crystal & system & method & remark & ¹⁷O quadrupole coupling constant (C_Q) [MHz] \\
\hline
amorphous InGaZnO4 of low density (4.75 g/cm³) & O atom (bonded to 1 Ga and 2 Zn; 3.68 Å from the defect) at an O vacancy (charge 0; the missing O was bonded to 2 Ga and 1 Zn; nearest metals Ga at 2.1 Å, Ga at 2.4 Å, Zn at 2.6 Å, In at 3.6 Å and In at 3.6 Å) & LAK on r²SCAN geometries & such values missed their lab check; a learned potential made the glass & 4.48 \\